First-principles data

AgTeCl3F3 (#42) was studied in r2SCAN (remark: doubtful), where its mean nearest-neighbour distance of F equals 1.984 Å. LuAlH5F (I4mm) was studied in HSE06 (remark: doubtful: two programs disagree under PBEsol), where its mean nearest-neighbour distance of F equals 1.847 Å.